Computed values

triclinic Fe₂LaO₁₂Sr₃Ta₂ (P1, No. 1), NM calculation by hybrid DFT (HSE06) (remark: doubtful: it includes the strain energy of another functional's geometry) => ΔE relative to the FM-initialized calculation 1794 meV per Fe atom
Mg2In2O5 (P63/mmc) by SCAN (remark: doubtful) => reciprocal of the direction-averaged inverse hole effective mass 3.490 mₑ
triclinic C₈H₆CrSe₄ (P1̄, No. 2) by rVV10 (remark: without LO-TO splitting) => highest-frequency Γ mode without LO–TO splitting 3161 cm^-1
triclinic C₁₀H₁₀Cl₂HgN₆O₂ (P1̄, No. 2), under 1.5 GPa pressure by rVV10 => calculated minimum direct band gap 2.050 eV
tetragonal Cd₂HgTe₃ (I4/mmm, No. 139) by v2-sregTM => DOS near EF (about ±0.2 eV) 0.460 states/eV per atom
tetragonal Ni₃PdPt₄ (I4/mmm, No. 139), +1.5% biaxial strain parallel to (110) by DFT-PBEsol => unit-cell edge length a 3.815 angstrom, unit-cell parameter c 14.95 angstrom, calculated density 16.23 g cm⁻³, mean nearest-neighbor separation 2.623 angstrom, smallest first-neighbour distance of palladium 2.661 angstrom, longest Pd–neighbour distance in the first coordination sphere 2.734 angstrom
monoclinic BGa₃N₃P (Cm, No. 8), under 6 GPa pressure by hybrid DFT (HSE06) (remark: doubtful) => calculated VBM–CBM gap 0.54 eV
cubic In₂Pb (Fm3̄m, No. 225) by DFT (LDA) (remark: doubtful) => DOS near EF (about ±0.2 eV) 0.263 states/eV per atom
Mo2IrO6 (P-3m1), at 2.5 GPa by OFR2 (remark: not the ground state) => DOS near EF (about ±0.2 eV) 0.221 states/eV per atom, DOS spin polarization near EF -29.03 %, largest local spin magnetic moment μ_spin 1.714 μB
Nb2Sn3S2Se8 (P3m1) by DFT (LDA) (remark: doubtful: it includes the strain energy of another functional's geometry) => formation enthalpy -0.53 eV per atom
monoclinic As₃Ga₇P₂Sb₂ (Cm, No. 8) by r²SCAN+rVV10 => optical absorption threshold at 10 per micron 2.097 eV, reflectance R at λ = 589 nm 39.06 %, n(589 nm) 4.276, extinction coefficient k at 589 nm 0.478, n(193 nm) 1.201, extinction coefficient k at 193 nm 2.667
orthorhombic BeHg₂Te₃ (Cmc2₁, No. 36) by DD-r²SCANH => calculated VBM–CBM gap 1.06 eV
tetragonal Cu₂MnZn (P4/mmm, No. 123), -0.5% biaxial strain parallel to (001) by DFT-PBEsol => εzz (z normal to the (001) plane) 0.762 %
B2 PdCu (Pm-3m) by mBEEF (remark: doubtful: the average over energy may be far from the value at the Fermi level itself, and can even change the other way) => DOS near EF (about ±0.2 eV) 0.963 states/eV per atom
hexagonal NiO₃Sr by r²SCAN+rVV10 => volume per atom 11.7 A^3/atom
rhombohedral Cl₂Sr₂Te (R3̄m, No. 166), lattice fixed to that of Sr₂TeBr₂ by HSE06+D3 => mean nearest-neighbor separation 3.041 angstrom, mean Cl-site bond distance (CN = 3) 2.966 angstrom
CoAu6Al (P4/mmm) by PET-OMat-S (machine-learned potential) (remark: not the ground state) => bulk modulus K 131 GPa
monoclinic Ni₂S₆V (C2/m, No. 12) by HSE12s => largest local spin magnetic moment μ_spin 1.623 μB
TiSn3Se8, sheet by v2-sregTM => calculated VBM–CBM gap 0.00 eV
Sr2BiSbO6 (R-3) by B3PW91 => optical absorption threshold at 10 per micron 4.498 eV, reflectance R at λ = 589 nm 12.45 %, n(589 nm) 2.090, extinction coefficient k at 589 nm 0.000, n(193 nm) 2.289, extinction coefficient k at 193 nm 1.100
tetragonal Co₄Ga₃Zn (P4/mmm, No. 123) by DFT (LDA) => DOS near EF (about ±0.2 eV) 0.382 states/eV per atom
Ba2UMnS6 (Fm-3m) by MGGAC => net magnetic moment μ 0.50 μB per atom
orthorhombic Mn₃Ni₂PdPt₂ (Pmmm, No. 47) by DFT (r2SCAN) => DOS near EF (about ±0.2 eV) 0.459 states/eV per atom, DOS spin polarization near EF 0.41 %, largest local spin magnetic moment μ_spin 3.861 μB
orthorhombic Al₆CaNi₂Pd₂ (Amm2, No. 38), lattice fixed to that of CaNi₂Pd₂Ga₆ by hybrid DFT (HSE06) => DOS near EF (about ±0.4 eV) 0.313 states/eV per atom